DFT results

* Ba4Sb2O (001) (I4/mmm)/Cs2SnCl6 (100) (Fm-3m): r2SCAN+rVV10 with HSE06 band edges valence offset (film less substrate) 3.63 eV, conduction offset (film less substrate) 0.670 eV
* Na (100) (Im-3m) on top of CaAgAs (10-10) (P-62m): r2SCAN+rVV10 shortest distance across 2.87 Å, interface dipole -1.20 eV
* Hf2S (space group P63/mmc): r2SCAN work of adhesion to Mg(0001) by r2SCAN 1.35 J/m²
* Pt (111)/lithiophosphate-structured Li3PO4 (010) interface: r2SCAN+rVV10 with HSE06 band edges electron barrier 5.05 eV
* MgB9N (10-11) (R-3m)/RbAgO (110) (I4/mmm): r2SCAN+rVV10 with HSE06 band edges valence offset (film less substrate) 1.93 eV, conduction offset (film less substrate) 1.40 eV
* Li (100) (Im-3m) on top of Ti2N (111) (P42/mnm): r2SCAN+rVV10 work of separation 1.98 J/m², shortest distance across 1.98 Å, contact potential -1.08 eV
* vertical InOBr/GaS heterostructure of monolayers: HSE06 with r2SCAN's spin-orbit shift computed lower sheet's gap 3.30 eV, computed upper sheet's gap 3.65 eV
* orthorhombic YNiOs (space group Imma, #74): r2SCAN formation energy -0.35 eV per atom
* FeRh (110) (Pm-3m) on top of PbSe (110) (Fm-3m): r2SCAN+rVV10 (remark: this method failed a lab check: work of separation) work of separation 1.65 J/m²
* CuAu3 (100) (Pm-3m) contact to ZnTe (100) (F-43m): r2SCAN+rVV10 with HSE06 band edges (remark: this method failed a lab check: a barrier's change between two metals on one substrate) electron barrier 1.55 eV, hole barrier 0.480 eV
* Fm-3m Ag(100) on P-3m1 La2O2Se(01-11): r2SCAN+rVV10 (remark: this method failed a lab check: work of separation) work of separation 0.824 J/m²
* ZnxCd1−xSe (x = 0.5)–Cd0.625Mg0.375S0.8125Se0.1875 heterointerface on a (001) InP substrate: HSE06 + SOC electron barrier from the first layer into the second 0.179 eV, hole barrier from the first layer into the second 0.657 eV, computed first layer's gap 1.75 eV, computed second layer's gap 2.59 eV
* I4/mmm Bi2O2Te(101) on Pc Ag2ZnSiS4(010): r2SCAN+rVV10 work of separation 0.530 J/m², shortest distance across 2.70 Å, interface dipole -1.87 eV
* Au (111) (Fm-3m) on top of LaYO3 (110) (Pnma), fit 3: r2SCAN+rVV10 shortest distance across 2.22 Å, interface dipole 2.47 eV
* I-42d AgInSe2(110) on F-43m ZnTe(110): r2SCAN+rVV10 work of separation 0.889 J/m², shortest distance across 2.42 Å, interface dipole 0.200 eV
* TiV deposited on amorphous Al2O3: r2SCAN with HSE06 band edges (remark: a learned potential made the glass; doubtful) hole barrier 4.68 eV
* In (001) (I4/mmm) on top of Bi4Ge3O12 (100) (I-43d): r2SCAN+rVV10 (remark: this method failed a lab check: work of separation) work of separation 1.02 J/m²
* P63/mmc Co(0001) on P-421m AgYTe2(101): r2SCAN+rVV10 shortest distance across 2.58 Å, interface dipole 0.334 eV
* InSe (0001) (R3m)/NaLuS2 (0001) (R-3m): r2SCAN+rVV10 with HSE06 band edges valence offset (film less substrate) -1.26 eV, conduction offset (film less substrate) -3.38 eV
* HfZrO4 (101) (P-1) [baddeleyite (-101)] on top of TiS3 (001) (P21/m): r2SCAN+rVV10 work of separation 0.534 J/m², shortest distance across 2.88 Å, interface dipole 0.778 eV
* Au(111) on Y2SiO5(−111) (X2 oxyorthosilicate structure): r2SCAN+rVV10 spacing 2.23 Å
* Ba3V2O8 (0001) (R-3m) on top of MoSe2 (0001) (P63/mmc): r2SCAN+rVV10 work of separation 0.331 J/m², shortest distance across 3.58 Å, interface dipole -0.517 eV
* MgB2 (10-11) (P6/mmm) on top of Ni2Si (001) (Pnma): r2SCAN+rVV10 work of separation 3.23 J/m², shortest distance across 1.97 Å, contact potential -0.976 eV
* SiB3 (100) (Imma) on top of Xe (100) (Fm-3m), fit 2: r2SCAN+rVV10 work of separation 0.228 J/m², shortest distance across 3.10 Å, interface dipole 1.09 eV